Simulation summary

When MgYNi₂Si₂ (P-3m1, No. 164) is calculated with DFT-PBEsol, the density of states within about 0.2 eV of the Fermi level is 0.522 states/eV per atom, the shear modulus (Hill average) is 68.27 GPa, the Young's modulus (Hill average) is 172.5 GPa, the elastic constant C11 is 246.4 GPa, the elastic constant C12 is 85.52 GPa and the elastic constant C13 is 67.61 GPa. We ran EAM (force field) on Ni₈CuAu (C2/m, No. 12) and found that its transverse speed of sound in a polycrystal is 2.535 km/s and its elastic Debye temperature is 373.9 K. When a zinc substitutional on molybdenum (Zn_Mo) (site 1 of 2) in MoN (P6₃/mmc, No. 194) (1 out of 16) is calculated with DFT (r2SCAN), the density of states within about 0.4 eV of the Fermi level is 0.354 states/eV per atom. When YPt2In (P21/m) is calculated with PET-MAD-S 1.6 (machine-learned potential), the volume is 20 Å³/atom. When Nb₃AlC (Cmcm, No. 63) is calculated with DFT (r2SCAN), the volume is 15 Å³/atom. When monoclinic ZrO₂ (P2₁/c, No. 14) is calculated with hybrid DFT (HSE06), the computed widest gap near the Fermi level is 5.296 eV and the computed gap between filled and empty levels is 5.296 eV. Experiment gives it a band gap of 5.83 eV (monoclinic, direct). We ran hybrid DFT (HSE06) on Ba2ZnAl7 (P-4m2) and found that its density of states within about 0.4 eV of the Fermi level is 0.247 states/eV per atom. We ran AM05 on LiAlCu₆ (P4/mmm, No. 123) (remark: doubtful: it includes the strain energy of another functional's geometry) and found that its energy of mixing from LiCu3 and AlCu3 in the Pm-3m structure is -11.44 meV/atom. We ran DFT (r2SCAN) on KTiS2 (R3m) and found that its volume is 21 Å³/atom. When Hg₂Al₃GaSe₄Te₄ (C2, No. 5) is calculated with DFT-PBEsol, the computed band gap is 0.8 eV. When Ta₂Nb₂V₃C₇ (R-3m, No. 166) is calculated with DFT-PBEsol, the elastic constant C33 is 543.2 GPa, the elastic constant C44 is 243.9 GPa and the Poisson's ratio (Hill average) is 0.231. When a neutral selenium vacancy defect (Vac_Se) (site 1 of 8) in ordered Cd₀.₈₇₅Hg₀.₁₂₅Se (P3m1, No. 156) (48-atom cell, chemical potentials of the pure elements) is calculated with DFT (r2SCAN), the defect formation energy is 3.2 eV. When the BaWN₃ (010) surface (C2/m, No. 12) (film thickness 5.8 Å) is calculated with r²SCAN+D3(BJ)+SOC (remark: doubtful: it includes the strain energy of another functional's geometry), the surface energy is 1.1 J/m2. We ran DFT (r2SCAN) on the (110) surface of NiO2F (C2221) (7.9 Å film) and found that its net moment is 0.2 μB/atom. When HgP₂ (Cm, No. 8) is calculated with DFT-PBEsol (remark: doubtful: it relaxed to a cell whose proportions differ from the given one's by over 8%), the bulk modulus is 32 GPa. We ran hybrid DFT (HSE06) on a manganese substitutional on zirconium (Mn_Zr) in Hf₃Zr₃IrSb₂ (P31m, No. 157) (1 out of 9) and found that its density of states within about 0.4 eV of the Fermi level is 0.507 states/eV per atom, its spin polarisation near the Fermi level is 4.03 %, its net spin moment of the cell is 4.102 μB and its largest spin moment on one atom is 4.499 μB. We ran DFT-PBEsol on Co substituting for Ru in MgRuNi2C (P4/mmm) (1 in 6) (remark: doubtful: the average over energy may be far from the value at the Fermi level itself, and can even change the other way) and found that its density of states within about 0.4 eV of the Fermi level is 0.461 states/eV per atom. When Y₂ScZn (P4mm, No. 99) is calculated with r²SCAN+SOC, the density of states within about 0.2 eV of the Fermi level is 1.113 states/eV per atom and the mean Fermi velocity is 2.140 10⁵ m/s. We ran DFT (r2SCAN) on a neutral scandium vacancy defect (Vac_Sc) (next to 3 P and 3 S) in Sc₈P₃S₄ (C2/m, No. 12) (30 atoms per supercell) and found that its mean outward shift of the defect site's first shell of neighbours is -0.003 Å and its largest shift of a host atom is 0.049 Å. When Ca₂RuRh₃Si₄ (P-4m2, No. 115) is calculated with DFT-PBEsol, the density of states within about 0.4 eV of the Fermi level is 0.390 states/eV per atom. When a neutral tin vacancy defect (Vac_Sn) (9-fold site) in Y₃NiSn₅ (P31m, No. 157) (27-atom cell, chemical potentials of the pure elements) is calculated with MACE-MPA-0 (machine-learned potential), the defect formation energy is 0.7 eV. When TiNbMo₂Al₁₂ (I4/mmm, No. 139) is calculated with revTPSS, the density of states within about 0.4 eV of the Fermi level is 0.375 states/eV per atom. When SrSnS2 (P21/m) is calculated with GW (G₀W₀@r²SCAN), the computed band gap is 0.9 eV. When Mg2HgHf3Ti3Ag3 (Cmm2) is calculated with hybrid DFT (HSE06), the volume is 19 Å³/atom. We ran hybrid DFT (HSE06) on a silver substitutional on germanium (Ag_Ge) in ZnGeO₃ (Pnma, No. 62) (1 out of 8) and found that its computed widest gap near the Fermi level is 1.574 eV, its computed gap between filled and empty levels is 1.569 eV, its net spin moment of the cell is 1 μB and its largest spin moment on one atom is 0.328 μB. We ran HISS on As substituting for Si in NbSiSe (P4/nmm) (1 in 8) and found that its density of states within about 0.4 eV of the Fermi level is 0.311 states/eV per atom. We ran TASK on a sheet of MgCdI4 (P2/m) (2 layers) and found that its electron affinity is 3.4 eV. When a neutral yttrium-on-indium antisite (Y_In) (site 2 of 2) in CsYIn₂Cl₆ (R3, No. 146) (30 atoms per supercell) is calculated with MS0, the computed widest gap near the Fermi level is 2.384 eV and the computed gap between filled and empty levels is 0.492 eV. We ran HISS on a neutral arsenic-on-gallium antisite (As_Ga) in GaAl₃PAs₃ (P3m1, No. 156) (32 atoms per supercell) and found that its computed widest gap near the Fermi level is 0.627 eV and its computed gap between filled and empty levels is 0.627 eV. We ran r²SCAN+SOC on the NbWMo₃ (100) surface (I4mm, No. 107) (film thickness 9.5 Å) and found that its work function is 4.0 eV. When a neutral selenium vacancy defect (Vac_Se) (next to 1 Mg and 3 Zn) in ordered Mg₀.₂Zn₀.₈Se (I-4, No. 82) (30 atoms per supercell) is calculated with hybrid DFT (HSE06), the computed widest gap near the Fermi level is 2.531 eV and the computed gap between filled and empty levels is 2.531 eV. When Pd₆Ga₈Al (R-3, No. 148) is calculated with DFT-PBEsol (remark: without LO-TO splitting), the top optical phonon is 317 cm-1.